At the vdW-DF3-opt2 level, PdNi$_2$Ge$_2$ (space group Pm, no. 6) shows a DOS within ~0.2 eV of E$_F$ of 0.469 states/eV per atom.
According to HSE06, SrNiAs$_2$(100) (space group Cmcm, no. 63) (slab thickness = 8.7 Å) (remark: doubtful: it includes the strain energy of another functional's geometry) has a surface energy σ of 0.8 J m⁻².
At the HSE06 level, a neutral S-on-Sb antisite in La3Sb2S (space group P-3m1) (24-atom cell) shows a DOS within ~0.4 eV of E$_F$ of 0.287 states/eV per atom.
At the MACE-MPA-0 (machine-learned potential) level, the neutral indium vacancy (V$_{In}$) (site 3 of 3) in Au$_7$In$_6$Sb$_2$ (space group P$\bar{3}$m1, no. 164) (vs. pure elements, 45 atoms/cell) shows a ΔE$_f$ of 0.8 eV.
At the HSE06 level, a neutral oxygen interstitial (O$_{i}$) in ScBiRu$_2$O$_6$ (space group R3, no. 146) (supercell of 30 atoms) (remark: doubtful: the average over energy may be far from the value at the Fermi level itself, and can even change the other way) shows a DOS within ~0.4 eV of E$_F$ of 0.280 states/eV per atom.
At the PBEsol level, MgCdZn$_4$O$_6$ (space group Cmmm, no. 65) (remark: doubtful: it relaxed to a cell whose proportions differ from the given one's by over 8%) shows a G$_{VRH}$ of 69.79 GPa, a Young's modulus (Voigt–Reuss–Hill average) of 184.3 GPa, an ω$_{max}$(Γ) of the simulation cell of 561.2 cm^-1, an energy of mixing ΔE$_{mix}$ (reference states: MgZn$_2$O$_3$ and CdZn$_2$O$_3$, both in space group I4/mmm) of 18.34 meV/atom, a polycrystalline Poisson's ratio ν (Hill average) of 0.321 and a polycrystalline longitudinal sound velocity of 6.325 km/s.
According to HSE06, neutral antisite aluminum on the arsenic sublattice (Al$_{As}$) (site 3 of 5) in ordered In$_{0.4}$Al$_{0.6}$As (space group Cm, no. 8) (supercell of 30 atoms) (remark: doubtful) has a net spin magnetic moment per cell of 2 μ_B.
According to HISS, titanium-site hafnium (Hf$_{Ti}$) in TiBi$_4$ (space group C2/c, no. 15) (1 of 6 replaced) has a DOS within ~0.4 eV of E$_F$ of 0.463 states/eV per atom.